Simulation summary

| compound | symmetry | theory | remark | excess enthalpy over a mechanical mixture of Immm Zr₂Co₂Li and Immm Zr₂Co₂Ni [meV/atom] |
|---|---|---|---|---|
| Zr6Co6LiNi2 | Immm | SOGGA | doubtful: it includes the strain energy of another functional's geometry | -0.156 |